Computed values

formula, system, method, remark, quadrupole coupling C_Q of ¹⁷O [MHz]
reduced-density amorphous InGaZnO4 (ρ = 5.53 g cm⁻³), "O atom (bonded to 1 In, 1 Ga and 1 Zn; 3.73 Å from the defect) at interstitial H (charge +1; as a hydroxyl; nearest metals Zn at 2.3 Å, Ga at 2.5 Å, In at 2.6 Å, Zn at 2.8 Å and In at 2.9 Å)", HSE06 on r2SCAN geometries, such values missed their lab check; a learned potential made the glass, 5.51